tetragonal ReMoO6 (P4/mmm), +2% axial strain along [100] at fixed cross-section by r2SCAN → D(E) averaged from about 0.2 eV below to about 0.2 eV above EF 0.160 states/eV per atom, strain energy 9.941 meV/atom, σ (uniaxial, tension positive) 11.47 GPa
monoclinic GeSiN2O (P21), +2% (100) biaxial strain, out-of-plane dimension fixed by PBE → theoretical VBM–CBM gap 3.22 eV
trigonal Ge3N4 (P31c) by PET-MAD-S 1.6+D3(BJ) (machine-learned potential) → atomic volume 12.3 Å3/atom
trigonal Rb4PtPdC4 (P-3m1), -3% (0001) biaxial strain by PBEsol → lattice constant a 5.179 angstrom, c 10.46 angstrom, D_calc 4.726 g/cm^3, mean distance to the closest neighbouring atom 2.119 angstrom, shortest Pt–neighbor distance in the first coordination shell 1.970 angstrom, longest Pt bond length in the first coordination shell 1.970 angstrom
trigonal Li2SnN2 (P-3m1) by PET-OMat-S (machine-learned potential) → atomic volume 10.3 Å3/atom
β-GaS (P63/mmc), -1.5% biaxial strain in the (0001) plane by PET-MAD-S 1.6+D3(BJ) (machine-learned potential) → lowest q = 0 optical phonon frequency ν_opt (minus sign if imaginary) 23.14 1/cm
tetragonal ordered CdSe0.5Te0.5 (P-4m2), +1% (001) biaxial strain by PBEsol → lowest q = 0 optical phonon frequency ν_opt (minus sign if imaginary) 39.12 1/cm
monoclinic Sc3InGaN5 (Cm), -2.4% (001) biaxial strain by PET-OMat-S (machine-learned potential) → strain energy 14.62 meV/atom, mean in-plane normal stress in the tension-positive convention -8.787 GPa
monoclinic Nb2S5 (C2/m) by SevenNet-l3i5 (machine-learned potential) → lowest q = 0 optical phonon frequency ν_opt (minus sign if imaginary) -66.29 1/cm
MoVB2 (I41md) by LAK → D(E) averaged from about 0.2 eV below to about 0.2 eV above EF 0.401 states/eV per atom
hexagonal ordered Ta0.2Nb0.8C (P-6m2) by PBEsol → D(E) averaged from about 0.2 eV below to about 0.2 eV above EF 0.795 states/eV per atom
trigonal LiAlS2 (P3m1), +3% (0001) biaxial strain by WC → atomic volume 20.3 Å3/atom